Crystal  System  Theory  Result
gaseous SbFBr  name: bromofluoroantimony  ωB97X-D3(BJ)  Sb–F interatomic distance 1.913 Å; Sb–Br interatomic distance 2.462 Å; ∠Br–Sb–F 97 deg
gaseous SbF2  name: antimony difluoride  ωB97X-D3(BJ)  distance from the antimony centre to a ligand fluorine atom 1.906 Å; angle F-Sb-F 95 deg